compound & system & theory & remark & result \\
\hline
free pair of neutral titanium and rhodium atoms & lowest-energy electronic state found & scalar-relativistic r²SCAN & - & energy difference ΔE between the second-lowest and lowest electronic configurations found at a separation of 0.3 Å 0.75 eV; energy difference ΔE between the second-lowest and lowest electronic configurations found at a separation of 0.4 Å 0.25 eV; energy difference ΔE between the second-lowest and lowest electronic configurations found at a separation of 0.5 Å 0.15 eV; energy difference ΔE between the second-lowest and lowest electronic configurations found at a separation of 0.6 Å 0.05 eV; energy difference ΔE between the second-lowest and lowest electronic configurations found at a separation of 0.7 Å 0.89 eV; energy difference ΔE between the second-lowest and lowest electronic configurations found at a separation of 0.8 Å 0.80 eV \\
(101) face of alpha-cristobalite SiO$_{2}$ carrying 4.9 hydroxyls per square nanometre as single silanols & surface O atom (bonded to H and Si, and to Hf of the adsorbate; level with the adsorbate-free surface's top heavy atom) beside the adsorbed product of the step O-Hf(NEtMe)3* + NH3 → O-Hf(NH2)(NEtMe)2* + HNEtMe (earlier: Hf(NEtMe)4 binds at O-H and loses NEtMe as HNEtMe), coverage 0.61 × 10¹⁴ cm⁻² & HSE06 ΔSCF on r²SCAN+rVV10 geometries & its lab check passed, but had no case like this; the product may have lower forms & O 1s core ionization energy (relative to the vacuum level of the surface with no adsorbate, calibrated using one experimental peak) 538.97 eV; XPS chemical shift of O 1s from the substrate component 1.02 eV \\
clean anatase TiO$_{2}$ (001) slab & etch step F2(g) → F (on 1 O and 2 Ti) + F (on 1 Ti) (F2 breaking its F-F bond), periodic surface cell, 1.28 nm² in area & r²SCAN+rVV10 & not checked against measurements & energy of the product relative to the separated reactants -3.67 eV \\
reaction Pt(CH$_{3}$)(a) → Pt(CH$_{2}$)(a) + H(a) on PtSi(011), Si termination, b < a < c axis convention & - & optB88-vdW//rev-vdW-DF2 & the same calculation in rev-vdW-DF2 missed its lab check; the barrier may be too low, as DFT didn't follow the whole path & transition-state energy relative to the adsorbed reactant 0.87 eV \\